wurtzite CdS (P63mc), interstitial Si by r2SCAN+rVV10 (remark: the guest may have taken a host atom's site) -> nearest-neighbour distance dNN of Si (neighbour: S), charge +4 2.13 Å
Si on W's site in free-standing monolayer 2H-WS2 by DFT-HSE06 (remark: such sites, shapes and spins missed their lab check) -> d_min(Si–S) in charge state -1 2.22 Å, Bader charge on Si (q = -1) 2.41 e, N_↑ − N_↓ (q = -2) 0.0 μ_B, d_min(Si–S) in charge state -2 2.31 Å, Bader charge on Si (q = -2) 2.44 e